Task: estimate the PBEsol result for Hf6O [P-31c] (+1% biaxial strain in the (0001) plane).
Answer: density of states within about 0.4 eV of the Fermi energy 0.607 states/eV per atom, strain energy per atom 3.102 meV/atom and half-trace of the in-plane stress tensor (compression negative) 2.600 GPa

Task: estimate the GW (G₀W₀@PBE) result for lanthanum yttrium oxide (LaYO3) [P3m1].
Answer: calculated band-gap energy 5.87 eV